First-principles data

Within LDA, Sc8Si5C (space group I-4) (remark: doubtful: it includes the strain energy of another functional's geometry) is found to have an alloy formation enthalpy from the I-43d parent compounds Sc4C3 and Sc4Si3 of 77.60 meV atom⁻¹.